Simulation summary

| Compound | Space group | Method | Remark | Result |
|---|---|---|---|---|
| AgIn2AsSe2 | I-4m2, No. 119 | PET-OMat-S (machine-learned potential) | without LO-TO splitting | highest-frequency Γ mode without LO–TO splitting 207 1/cm |
| Ga2Al2N3As | Cmm2, No. 35 | LAK | doubtful: it includes the strain energy of another functional's geometry | formation enthalpy -0.62 eV/atom |